[DFT (PBEsol)] Co3CuN [#221]: electronic DOS in a window of about ±0.2 eV centered on the Fermi energy = 1.332 states/eV per atom, spin polarization P close to the Fermi level = -63.66 %, modulus of rigidity (Hill average) = 103.9 GPa, Hill-averaged Young's modulus = 271.4 GPa, C11 = 440.1 GPa, C12 = 129.4 GPa
[r2SCAN meta-GGA] WTeO6 [#65]: theoretical electronic band gap = 1.70 eV
[r2SCAN meta-GGA] Cs4Ca4AsPSb2 [#39], at 4.5 GPa: longest Cs–neighbour distance in the first coordination sphere = 4.583 Å, volume change = -14.62 %
[r2SCAN meta-GGA] LaMnAl4 [#51]: heat of formation = -0.38 eV per atom
[DFT (PBEsol)] Fe3Co4Ni5 [Pmm2], +1.5% biaxial strain in the (001) plane, other dimensions held: net spin moment = 1.45 μB/atom
[DFT-LDA] RuSi2 [Immm]: volume = 13.6 Å^3/atom
[r2SCAN meta-GGA] CdPbCl6 [#148]: volume = 26.2 Å^3/atom
[PET-OMat-S (machine-learned potential)] CaAl2As2 [#166]: heat of formation = -0.67 eV per atom